Q: What does ωB97M-V//ωB97X-D3(BJ) give for the gas-phase dissociation TaOF2 → TaF2 + O (remark: not checked against measurements; a ground state's spin is unsure)?
A: The bond dissociation energy at 0 K is 7.94 eV.

Task: estimate the r²SCAN+SOC result for HfNi2Si2 (space group I4/mmm) (r2SCAN-relaxed structure).
Answer: Fermi velocity averaged over the Fermi surface 5.93 ×10⁵ m/s

Q: What does PBEsol (partly with r²SCAN force constants) + T-matrix and Boltzmann transport give for interstitial Si in zinc-blende GaAs (space group F-43m) (charge +2, no free-carrier scattering) (remark: the same calculation in r2SCAN missed its lab check on dopants that give free carriers; the defect's scattering is probably a little low; from a small supercell, whose images affect the defect strongly)?
A: The κ_lat(300 K) at a defect concentration of 1×10¹⁷ cm⁻³ is 35.9 W/m-K, the κ_lat(300 K) at a defect concentration of 1×10¹⁸ cm⁻³ is 35.7 W/m-K, the lattice thermal conductivity at room temperature for a defect concentration of 1 × 10¹⁹ cm⁻³ is 33.5 W/m-K, the κ_latt(300 K) at a defect concentration of 1×10²⁰ cm⁻³ is 24.1 W/m-K and the lattice thermal conductivity at room temperature for a defect concentration of 1 × 10²¹ cm⁻³ is 12.3 W/m-K.

Q: What does DD-RSH-CAM give for Zn on Al's site in AlSb (space group F-43m)?
A: The distance between Zn and its nearest neighbor Sb in the 0 charge state is 2.64 angstrom, the off-center displacement of Zn (charge state 0) is 0.01 angstrom, the distance between Zn and its nearest neighbor Sb in the -1 charge state is 2.65 angstrom and the off-center displacement of Zn (charge state -1) is 0.01 angstrom.

Task: estimate the r²SCAN with half a core hole result for an O atom (of a hydroxyl; neighbours Zn at 2.08 Å (which has 4 O), In at 2.17 Å (5 O), In at 2.31 Å (5 O); H at 1.009 Å; 1.01 Å from the defect) at interstitial H (charge +1; as a hydroxyl; nearest metals Zn at 2.4 Å, In at 2.5 Å, In at 2.6 Å, In at 2.7 Å and In at 2.7 Å) in amorphous 4:1:1 indium-gallium-zinc oxide (remark: such values missed their lab check; a learned potential made the glass).
Answer: O K-edge XANES onset shift (same atom, with defect minus without) 1.34 eV and defect-induced shift of the same atom's O K-edge absorption centroid 1.66 eV

Task: estimate the r²SCAN-D4//ωB97X-D3(BJ) result for gaseous Cu(nacnac)(NH3) (name: ammine(N,N'-dimethyl-2,4-pentanediiminato)copper) (remark: not checked against measurements; the ion is at best metastable; a dipole-bound anion wouldn't show in this basis).
Answer: adiabatic EA (anion relaxes to weakly associated fragments) -0.48 eV

Q: What does r²SCAN ΔSCF on r²SCAN+rVV10 geometries give for a C atom (bonded to 2 H and 2 C; one of 2 alike) of gaseous 1,3-cyclohexadiene (chd) (isolated molecule)?
A: The C 1s binding energy (referenced to the vacuum level, calibrated to one measured line) is 290.69 eV, the C 1s CLS relative to C coordinated to 4 H in an isolated CH4 molecule is -0.15 eV, the C 1s XPS shift due to initial-state effects, relative to C with 4 bonded H neighbors in CH4 vapor is 0.66 eV and the C 1s core-level shift minus its initial-state part, relative to C bonded to 4 H in gas-phase CH4 is -0.81 eV.

Q: What does optB88-vdW//rev-vdW-DF2 give for F* on Mo(321) with 5.4 pre-adsorbed F* per nm² (simulation cell of 1.11 nm² in the surface plane) (remark: the same calculation in rev-vdW-DF2 missed its lab check on clean surfaces)?
A: The Ead (negative = bound) is -5.12 eV and the weakening of adsorption relative to the clean surface (positive if weaker) is 0.68 eV.

Task: estimate the RPBE on rescaled rev-vdW-DF2 geometries result for Zn in place of one Co atom in the top plane of the ferromagnetic Co(0001) surface (remark: the same calculation in rev-vdW-DF2 missed its lab check on pure metals).
Answer: Zn_Co defect formation energy (μ_Zn from solid Zn, μ_Co from ferromagnetic bulk Co) -0.46 eV and E_seg (vs. equivalent site 4.0 Å deep, negative when this site is preferred) -0.67 eV

Task: estimate the GGA-PBEsol result for layered hexagonal Al0.67Sc0.33N (layers constrained to be planar) doped with 18.8% Be on the cation sublattice and charge-compensated by 6.25% vacancies on the N sublattice (zero stress, one Al23Sc16Be9N45 special quasirandom structure (SQS)) (remark: the same calculation in HSE06 missed its lab check).
Answer: calculated band gap (counting any defect levels) 1.48 eV

Task: estimate the r²SCAN + T-matrix result for an O(C) center in diamond (carbon) (charge state -2) (remark: not checked against measurements).
Answer: resonant frequency of phonon–defect scattering 8.4 THz

Task: estimate the ωB97X-D3(BJ) result for the reactant complex of the gas-phase reaction WCl5 + cyclo[CH2SiH2CH2SiH2] → W(CH2SiH2CH2SiH2Cl)Cl4 (doublet; second reactant: a molecular model of a carbosilane ring of two Si; surface modeled: a low-k organosilicate).
Answer: Si-Cl bond distance (bond that forms during the reaction) 3.42 angstrom and Mayer bond order of the new Si–Cl bond made by the reaction 0.02

Q: What does HSE give for SrPt2As2 (space group P4/nmm) (r2SCAN-relaxed structure)?
A: The G/A (ballistic) across (001) is 0.223 ×10¹⁵ S/m², the G/A (ballistic) across (100) is 0.553 ×10¹⁵ S/m², the G/A (ballistic) across (110) is 0.553 ×10¹⁵ S/m², the G/A (ballistic) across (101) is 0.520 ×10¹⁵ S/m² and the G/A (ballistic) across (111) is 0.538 ×10¹⁵ S/m².

Q: What does harmonic transition-state theory on optB88-vdW//rev-vdW-DF2 give for the elementary step CH3C(O)CHC(CH2)O* + * → CH2C(O)CHC(CH2)O* + H* on Ru(10-11) (remark: the same calculation in rev-vdW-DF2 missed its lab check on barriers)?
A: The log₁₀ of the forward rate constant kf (s⁻¹) at 200 °C is 10.1, the log₁₀ of the forward rate constant kf (s⁻¹) at 300 °C is 10.6, the log₁₀ of the forward rate constant kf (s⁻¹) at 400 °C is 10.9 and the log10 of the reverse reaction rate per site in s⁻¹ at unit coverages and 300 °C is 6.4.

Task: estimate the one-shot HSE06 on r²SCAN+rVV10 orbitals and geometries result for a free-standing (-101) film of 8 cation layers cut from monoclinic (P21/c) Hf0.5Zr0.5O2 (Hf and Zr in alternate planes, with 1 × (O replaced by 2 Cl) on each face per 35 Å² cell) (remark: not checked against measurements).
Answer: surface energy σ (mean of both faces, relative to the crystal and free HCl and H2O at 0 K) 0.42 J m⁻², E − E_ref (ref.: bulk monoclinic P21/c with isolated HCl and H2O at 0 K) 114.2 meV per cation, reaction energy ΔEr of the pristine film with HCl, releasing H2O, per O replaced by 2 Cl (negative if favourable) -2.179 eV and ionisation potential shift relative to the clean slab (measured from the bulk valence band maximum, averaged over the two faces) 2.28 eV

Q: What does PBEsol on HSE06 geometries give for Ga on N's site in wurtzite GaN (space group P63mc) (charge +3, spin 1/2, about Cs symmetry, nucleus: N with 4 Ga at 1.85 to 1.97 Å, 3.49 Å from the atom with the most spin, mean of 2 alike) (remark: this charge is never the stable one)?
A: The a_iso(¹⁴N) is 5.79 MHz, the ¹⁴N anisotropic hyperfine constant b (A∥ = a + 2b) is 1.47 MHz, the quadrupolar coupling constant CQ for nitrogen-14 is 0.66 MHz and the ∫(ρ↑ − ρ↓) dV over the atom's Voronoi cell is 0.031 electrons.

Q: What does harmonic transition-state theory on RPBE//rev-vdW-DF2 give for CHCNC* → CHC* + CN* on Al/Ir-terminated IrAl(110)?
A: The log₁₀ of the forward rate constant kf (s⁻¹) at 200 °C is 11.0, the log₁₀ of the forward rate constant kf (s⁻¹) at 300 °C is 11.5, the log₁₀ of the forward rate constant kf (s⁻¹) at 400 °C is 11.8 and the log10 of the reverse reaction rate per site in s⁻¹ at unit coverages and 300 °C is 6.9.

Task: estimate the ωB97M-V//r²SCAN+rVV10 result for the etch step NF3(g) → 2 F (each on 1 Hf) + NF (on 1 O) (NF3 breaking its N-F bond) on clean amorphous HfO2 surface (lateral cell area of 1.19 nm²) (remark: not checked against measurements; one patch of a glass that a learned potential made).
Answer: intrinsic barrier from the adsorbed state 0.33 eV, transition state energy with respect to the separated reactants -0.25 eV, activation energy of the reverse reaction 4.79 eV and overall activation energy, taken as the largest climb from any state to a later one 0.33 eV

Q: What does optB88-vdW//r²SCAN+rVV10 give for the reaction O-[C3H9Si]* + Hf(MeCp)2Me(OMe) → O-Hf(MeCp)2(OMe)* + [C3H9Si]Me (Hf(MeCp)2Me(OMe) = methoxo(methyl)bis(methylcyclopentadienyl)hafnium) at a full inhibitor layer of (dimethylamino)trimethylsilane (bound by SiMe3(NMe2) + H* → SiC3H9* + C2H7N; 2.8 per nm²), less one molecule per cell, on amorphous SiO2 surface bearing 4.1 OH groups per nm² (lateral cell area: 1.45 nm²) (remark: not checked against measurements; an unconfirmed saddle; one patch of a glass that a learned potential made; the slab has a lower form)?
A: The ETS relative to the separated reactants is 1.10 eV and the transition-state energy relative to the adsorbed state is 2.37 eV.

Task: estimate the r²SCAN with semicore states result for an O atom (bonded to 1 In, 1 Ga and 1 Zn at 1.83 to 2.09 Å) (the higher in coupling of 2 such) in amorphous In-Ga-Zn oxide (In:Ga:Zn = 1:3:6) (defect-free, quenched sample 4) (remark: such values missed their lab check; a learned potential made the glass).
Answer: nuclear quadrupole coupling constant C_Q of ¹⁷O 5.37 MHz

Q: What does PBEsol ΔSCF on r²SCAN+rVV10 geometries give for an F atom (in F5Mo; bonded to Mo, and to Si of the surface; one of 2 alike) of reacted MoF6 (split into F4Mo (on Ni and Si) and 2 × F (on Si)) on bare NiSi(010), in the setting Pnma, whose b is the shortest axis (coverage 0.89 per nm²) (remark: not checked against measurements; the thin slab distorts; the surface is metastable, as it has a lower form; other products may be lower)?
A: The chemical shift of the fluorine 1s binding energy relative to fluorine bonded to molybdenum in MoF6 vapour, corrected by adding the work function of the adsorbate-free surface is -3.24 eV.

Q: What does HSE06 ΔSCF on r²SCAN+rVV10 geometries give for an N atom (in C4H12HfN2; bonded to 2 C and Hf; one of 2 alike) of the adsorbed product of the step O-H* + O-Hf(NMe2)3* → (O)2Hf(NMe2)2* + HNMe2 (earlier: Hf(NMe2)4 binds at O-H and loses NMe2 as HNMe2) on hexagonal La2O3(0001) hydroxylated to 10.0 OH groups/nm² (adsorbed at a surface density of 0.83 × 10¹⁴ per cm²) (remark: its lab check passed, but had no case like this; one of several forms of this termination; the surface is metastable, as it has a lower form; the product may have lower forms; a little less sure, as it converged slowly)?
A: The N 1s XPS binding energy referred to the vacuum level of the surface before adsorption and calibrated to a single measured peak is 401.01 eV.

Q: What does r²SCAN with half a core hole give for an O atom (neighbours Ga at 1.86 Å (which has 4 O), Zn at 1.90 Å (4 O), Zn at 1.94 Å (4 O)) in amorphous 5:1:3 indium-gallium-zinc oxide (melt-quench model no. 2, without defects, 1 eV smearing, energy calibration from the experimental ZnO peak position) (remark: not checked against measurements; a learned potential made the glass)?
A: The σ_peak (O K-edge absorption, 1st of 3 peaks) is 0.94 Mb, the O K-edge absorption cross section at the 2nd of 3 peaks is 1.18 Mb and the peak absorption cross section σ_peak at the oxygen K edge (3rd peak out of 3) is 0.49 Mb.

Task: estimate the ωB97M-V//r²SCAN+rVV10 result for the ligand transfer F* + BCl3 → Cl* + BFCl2, which hands Cl to a top Zr atom (originally bonded to 6 F; already with 2 Cl in place of as many F) on (100) face of β-ZrF4 (lateral cell area of 1.54 nm²) (remark: r2SCAN+rVV10 missed its lab check on barriers; includes a rearrangement after desorption).
Answer: overall energy barrier, desorption included (largest energy rise from any state to any later state) 0.95 eV